Computed values

orthorhombic F4Ge2SSe [#44] by r2SCAN+D4 -> total magnetic moment per atom 0.00 μ_B/atom
rhombohedral C2LuU [#166] by GGA-PBEsol -> total magnetic moment per atom 0.00 μ_B/atom
tetragonal SeSnTh [#129] by r²SCAN -> total magnetic moment per atom 0.00 μ_B/atom
hexagonal BaIn9Ir2 [#191] by GGA-PBEsol -> total magnetic moment per atom 0.00 μ_B/atom
tetragonal BaIrSi3 [#107] by r²SCAN -> total magnetic moment per atom 0.00 μ_B/atom
RbBiTi2O6 [Pm] by LDA -> total magnetic moment per atom 0.00 μ_B/atom
monoclinic Cs2O5Se2 [#15] by r2SCAN+rVV10 -> total magnetic moment per atom 0.00 μ_B/atom
orthorhombic C4LiTl [#71] by r2SCAN+rVV10 -> total magnetic moment per atom 0.00 μ_B/atom